Calculated properties

DD-RSH-CAM run on monoclinic yttrium orthoniobate, Pd(Nb) defect, 1 out of 8 finished: theoretical electronic gap between occupied and empty levels = 2.615 eV, total spin magnetic moment of the cell = 1 μ_B, maximum spin magnetic moment on a single atom = 0.262 μ_B
optB88-vdW run on intermetallic NbCrMo in No. 74 finished: electronic density of states near the Fermi level (within about 0.4 eV) = 1.178 states/eV per atom